First-principles data

At the r²SCAN level, CoNi2 in I4/mmm (-0.5% biaxial strain in the (001) plane) shows a strain normal to the (001) plane of 0.511 %.